Calculated properties

LAK on r2SCAN geometries run on a-InGaZnO4 (low density, 5.24 g/cc), O atom (bonded to 1 In and 2 Zn at 1.94 to 2.06 Å), no defects, quench #4 (remark: such values missed their lab check; a learned potential made the glass) finished: quadrupole coupling C_Q of ¹⁷O = 4.87 MHz